Within r2SCAN, In2LuAlSe4S2 [P1, no. 1] is found to have a theoretical density of 5.720 g/cm^3, a mean nearest-neighbor separation of 2.539 Å, a cell parameter a of 6.669 Å, a b-axis lattice constant of 6.685 Å, a cell length c of 7.101 Å and a mean interatomic distance between sulfur and its 4 nearest neighbouring atoms of 2.639 Å. Within r2SCAN+rVV10, GeSb2S2Te2 [R3m, no. 160] is found to have a theoretical density of 5.562 g/cm^3, a mean nearest-neighbor separation of 2.809 Å, a cell parameter a of 4.048 Å, a cell length c of 40.10 Å and a mean distance d_avg of the 6 nearest atoms from the Sb site of 2.863 Å. InAl2NAs2 [Cm, no. 8] was studied in r2SCAN, where its theoretical density equals 4.761 g/cm^3, its mean nearest-neighbor separation equals 2.155 Å, its cell parameter a equals 12.69 Å, its b-axis lattice constant equals 3.744 Å, its cell length c equals 5.322 Å and its cell angle beta (conventional cell) equals 113.4 degrees. Within PBEsol, AlCdInO4 [R3m, no. 160] is found to have a theoretical density of 6.185 g/cm^3, a mean nearest-neighbor separation of 1.995 Å, a cell parameter a of 3.313 Å, a cell length c of 26.96 Å and a mean distance d_avg of the 5 nearest atoms from the Al site of 1.896 Å. CaIrZn [Imma, no. 74] was studied in r2SCAN, where its theoretical density equals 9.241 g/cm^3, its mean nearest-neighbor separation equals 2.759 Å, its cell parameter a equals 5.243 Å, its b-axis lattice constant equals 5.608 Å, its cell length c equals 7.277 Å and its mean distance d_avg of the 6 nearest atoms from the Ir site equals 2.698 Å. LiTaRuGe [F-43m, no. 216] was studied in r2SCAN, where its theoretical density equals 10.67 g/cm^3, its mean nearest-neighbor separation equals 2.634 Å, its cell parameter a equals 6.083 Å and its mean distance d_avg of the 8 nearest atoms from the Ge site equals 2.634 Å. Within r2SCAN, MgGaScSe2Te2 [C2, no. 5] is found to have a theoretical density of 4.208 g/cm^3, a mean nearest-neighbor separation of 2.541 Å, a cell parameter a of 8.323 Å, a b-axis lattice constant of 12.10 Å, a cell length c of 5.926 Å and a cell angle beta (conventional cell) of 133.1 degrees. Nb4As3P [C2, no. 5] was studied in r2SCAN, where its theoretical density equals 7.593 g/cm^3, its mean nearest-neighbor separation equals 2.585 Å, its cell parameter a equals 4.848 Å, its b-axis lattice constant equals 11.68 Å, its cell length c equals 4.847 Å and its cell angle beta (conventional cell) equals 90.29 degrees. Co3RuPd4Si4 [I-42m, no. 121] was studied in r2SCAN, where its theoretical density equals 8.598 g/cm^3, its mean nearest-neighbor separation equals 2.341 Å, its cell parameter a equals 5.046 Å, its cell length c equals 12.38 Å, its mean interatomic distance between cobalt and its 8 nearest neighbouring atoms equals 2.425 Å and its mean interatomic distance between ruthenium and its 8 nearest neighbouring atoms equals 2.447 Å. NaPS2 [C2/c, no. 15] was studied in PBEsol, where its theoretical density equals 2.326 g/cm^3, its mean nearest-neighbor separation equals 2.307 Å, its cell parameter a equals 7.688 Å, its b-axis lattice constant equals 8.253 Å, its cell length c equals 6.182 Å and its cell angle beta (conventional cell) equals 120.7 degrees. Within HSE06, Mg2Zn3O5 [Cm, no. 8] is found to have a theoretical density of 4.537 g/cm^3, a mean nearest-neighbor separation of 1.970 Å, a cell parameter a of 10.69 Å, a b-axis lattice constant of 3.235 Å, a cell length c of 7.905 Å and a cell angle beta (conventional cell) of 119.6 degrees. Rb2SrMgSb2 [P-4m2, no. 115] was studied in r2SCAN, where its theoretical density equals 3.651 g/cm^3, its mean nearest-neighbor separation equals 3.370 Å, its cell parameter a equals 5.260 Å, its cell length c equals 8.654 Å and its mean distance d_avg of the 4 nearest atoms from the Sr site equals 3.163 Å. Zn3SSe2 [I-4m2, no. 119] was studied in r2SCAN, where its theoretical density equals 4.939 g/cm^3, its mean nearest-neighbor separation equals 2.400 Å, its cell parameter a equals 3.943 Å, its cell length c equals 16.70 Å and its mean distance d_avg of the 4 nearest atoms from the Zn site equals 2.414 Å. Mg2NiAg [Fm-3m] was studied in r2SCAN, where its theoretical density equals 5.635 g/cm^3, its mean nearest-neighbor separation equals 2.741 Å, its cell parameter a equals 6.330 Å and its mean distance d_avg of the 8 nearest atoms from the Ni site equals 2.741 Å. Within r2SCAN, CaMg2Te3 [P-3m1] is found to have a theoretical density of 4.613 g/cm^3, a mean nearest-neighbor separation of 3.014 Å, a cell parameter a of 4.303 Å, a cell length c of 10.59 Å and a mean distance d_avg of the 6 nearest atoms from the Te site of 3.049 Å. Within PBEsol, AlCd [P-3m1, no. 164] (2:2 superlattice) is found to have a theoretical density of 6.094 g/cm^3, a mean nearest-neighbor separation of 2.909 Å, a cell parameter a of 2.930 Å, a cell length c of 10.22 Å, a mean interatomic distance between cadmium and its 12 nearest neighbouring atoms of 3.038 Å and a mean interatomic distance between aluminum and its 12 nearest neighbouring atoms of 2.957 Å. Co2In3 [P-3m1, no. 164] was studied in r2SCAN, where its theoretical density equals 8.605 g/cm^3, its mean nearest-neighbor separation equals 2.631 Å, its cell parameter a equals 4.403 Å, its cell length c equals 5.315 Å and its mean distance d_avg of the 11 nearest atoms from the Co site equals 2.769 Å. Within r2SCAN, MnGa [Pm-3m, no. 221] is found to have a theoretical density of 7.236 g/cm^3, a mean nearest-neighbor separation of 2.649 Å, a cell parameter a of 3.058 Å and a mean distance d_avg of the 8 nearest atoms from the Ga site of 2.649 Å. Within r2SCAN, InGaN2 [P2/m, no. 10] is found to have a theoretical density of 7.985 g/cm^3, a mean nearest-neighbor separation of 2.170 Å, a cell parameter a of 5.484 Å, a b-axis lattice constant of 3.141 Å, a cell length c of 7.699 Å and a cell angle beta (conventional cell) of 90.03 degrees. Within r2SCAN, SrTe [P63/mmc, no. 194] is found to have a theoretical density of 4.673 g/cm^3, a mean nearest-neighbor separation of 3.372 Å, a cell parameter a of 4.665 Å, a cell length c of 8.114 Å and a shortest interatomic distance involving Sr of 3.372 Å. Experiment gives SrTe (rock-salt, Fm-3m) a density of 4.83 g/cm³. Within r2SCAN, Ga3Sb2N [Cmc21, no. 36] is found to have a theoretical density of 6.058 g/cm^3, a mean nearest-neighbor separation of 2.205 Å, a cell parameter a of 11.88 Å, a b-axis lattice constant of 6.745 Å, a cell length c of 6.389 Å and a mean interatomic distance between nitrogen and its 4 nearest neighbouring atoms of 2.006 Å. Within r2SCAN, MgBe2HgTe4 [P-42m, no. 111] is found to have a theoretical density of 5.550 g/cm^3, a mean nearest-neighbor separation of 2.572 Å, a cell parameter a of 5.983 Å, a cell length c of 6.297 Å, a mean interatomic distance between beryllium and its 4 nearest neighbouring atoms of 2.499 Å and a mean interatomic distance between magnesium and its 4 nearest neighbouring atoms of 2.762 Å. Cs2TiIBr4Cl [I4mm, no. 107] was studied in r2SCAN, where its theoretical density equals 4.023 g/cm^3, its mean nearest-neighbor separation equals 2.810 Å, its cell parameter a equals 7.775 Å, its cell length c equals 10.87 Å, its ⟨dNN⟩ for Cl equals 2.325 Å and its ⟨dNN⟩ for I equals 2.811 Å. TiAgSn [F-43m, no. 216] was studied in PBEsol (remark: not the ground state), where its theoretical density equals 7.369 g/cm^3, its mean nearest-neighbor separation equals 2.718 Å, its cell parameter a equals 6.277 Å and its mean distance d_avg of the 4 nearest atoms from the Ti site equals 2.718 Å.